{"formula": "CuLi2O2F", "sg": "C2/m", "xc": "r2SCAN shifted to the HSE06 gap", "long-wavelength refractive index": 2.05, "optical permittivity ε_opt": 4.21, "index of refraction at 589 nm": 2.18, "zero-frequency electronic birefringence Δn(0)": 0.719, "birefringence at 589 nm": 0.867, "direct absorption onset at α = 1 μm⁻¹ [eV]": 2.94}
{"formula": "SbF3", "sg": "Ama2", "observed": "refractive index = 1.667 (at 589 nm, greatest principal value)", "xc": "r2SCAN shifted to the HSE06 gap + spin-orbit coupling", "long-wavelength refractive index": 1.70, "optical permittivity ε_opt": 2.90, "index of refraction at 589 nm": 1.73, "zero-frequency electronic birefringence Δn(0)": 0.065, "birefringence at 589 nm": 0.073, "V_d": 34}
{"formula": "FrLi3Te2", "sg": "C2/m", "xc": "r2SCAN+rVV10 shifted to the HSE06 gap", "long-wavelength refractive index": 2.15, "optical permittivity ε_opt": 4.63, "index of refraction at 589 nm": 2.28, "zero-frequency electronic birefringence Δn(0)": 0.024, "birefringence at 589 nm": 0.031, "V_d": 12}
{"formula": "GaSnAsO6", "sg": "P-31c", "xc": "r2SCAN shifted to the HSE06 gap", "long-wavelength refractive index": 1.96, "optical permittivity ε_opt": 3.86, "index of refraction at 589 nm": 2.00, "zero-frequency electronic birefringence Δn(0)": 0.036, "birefringence at 589 nm": 0.030, "V_d": 31}